Simulation summary

PBE run on Cd5Se4Te (I-4m2, No. 119) finished: elastic constant C13 = 37.16 GPa, elastic constant C33 = 53.54 GPa, elastic constant C44 = 20.21 GPa
PBE run on Co (cobalt) (Fm-3m, No. 225), (110) surface, 8.7 Å thick film finished: density of states within about 0.2 eV of the Fermi level = 1.167 states/eV per atom, spin polarisation near the Fermi level = -73.02 %, largest spin moment on one atom = 1.849 μB
PW91 run on GaAl2PAs2 (P3m1, No. 156), neutral Ga vacancy (V_Ga), 24-atom supercell, referenced to the pure elements (remark: doubtful: it includes the strain energy of another functional's geometry) finished: defect formation energy = 2.9 eV
PBEsol+D3(BJ) run on Sb2Te2S, sheet (remark: doubtful: it includes the strain energy of another functional's geometry) finished: energy of mixing from Sb2Te3 and Sb2S3 as such sheets = 21.41 meV/atom
PET-OMAD-S (machine-learned potential) run on TiNbAl6 (Cmmm) finished: shear modulus (Hill average) = 87.71 GPa, Young's modulus (Hill average) = 207.0 GPa, highest zone-centre vibration of the computed cell = 363.3 cm⁻¹, energy of mixing from NbAl3 and TiAl3 in the I4/mmm structure = -0.274 meV/atom, Poisson's ratio (Hill average) = 0.180, longitudinal speed of sound in a polycrystal = 7.481 km/s
revPBE+D3(BJ) run on (11-20)-oriented In3GaN3As surface (P3m1, No. 156), 3.6 Å thick film finished: electron affinity = 3.8 eV
HSE06@PBE run on LuF3 (lutetium fluoride) (P-3m1, No. 164), (10-10) surface, 13.4 Å thick film finished: calculated band gap = 9.5 eV
mBJ run on HfGeSi4N8 (I-4, No. 82) finished: mean electron mass = 0.49 electron masses
PBEsol run on ThPd2Si2 (I4/mmm), (100) surface, 8.4 Å film finished: work function = 4.2 eV
LDA run on B3 beryllium selenide, neutral Se self-interstitial (Se_i), 54-atom simulation cell, Be-rich chemical potentials (remark: doubtful: it includes the strain energy of another functional's geometry) finished: defect formation energy = 5.6 eV
rVV10 run on SnGe3S2Se2 (Pm, No. 6), nanosheet, 2 layers thick (remark: doubtful) finished: electron affinity = 3.9 eV
PBEsol run on Sn4Ge2PbSi (Pm, No. 6) finished: volume = 30 Å³ per atom
PBEsol+U run on InVO3 (indium vanadium oxide) (R-3, No. 148) finished: volume = 22 Å³ per atom
rigid-ion Morse (force field) run on ScAlO3 (scandium aluminate) (C2/m, No. 12) finished: lowest optical phonon at the zone centre (negative if imaginary) = 137.5 cm⁻¹
PBEsol+D3(BJ) run on CdZnCl4 (cadmium zinc chloride) (C2/m, No. 12) finished: mean electron mass = 0.34 electron masses
PBE run on (110)-oriented intermetallic FeCoNiAl surface (P4mm, No. 99), 8.1 Å thick film finished: density of states within about 0.2 eV of the Fermi level = 0.565 states/eV per atom, spin polarisation near the Fermi level = -32.74 %, largest spin moment on one atom = 2.861 μB
MACE-MPA-0 (machine-learned potential) run on Y2Sc3N5 (yttrium scandium nitride) (C2/m, No. 12), neutral Y on the Sc site (Y_Sc) (site 2 of 2), 30-atom supercell, referenced to the pure elements finished: defect formation energy = 0.5 eV
PBE+D3(BJ) run on alpha-SnO (P4/nmm), under -0.75% of biaxial strain in the (001) plane finished: density of states within about 0.4 eV of the Fermi level = 0.046 states/eV per atom
revPBE run on HfSiO4 (hafnium silicate) (I41/amd, No. 141), (110) surface, 7.0 Å thick film finished: ionization potential = 7.6 eV
PBE run on CsRbGe2Cl6 (Pm) (remark: doubtful: it includes the strain energy of another functional's geometry) finished: energy of formation = -1.4 eV per atom
PBEsol run on LuScNi2Sb2 (lutetium scandium nickel antimonide) (R3m, No. 160) finished: lowest optical phonon at the zone centre (negative if imaginary) = 107.1 cm⁻¹
PBEsol run on (110)-oriented intermetallic LaAg2 surface (Imma, No. 74), 6.0 Å thick film finished: surface energy = 1.1 J/m²
PBEsol run on (0001)-oriented D019 NbCo3 surface, 6.2 Å thick film finished: work function = 5.0 eV
PBE+D3(BJ) run on NbMoW2Te8 (niobium molybdenum tungsten telluride) (Pm, No. 6) finished: density = 8.895 g/cm³, mean distance to the nearest neighbour = 2.748 Å, lattice constant a = 6.383 Å, lattice constant b = 3.498 Å, lattice constant c = 13.22 Å, β of the conventional cell = 94.14 °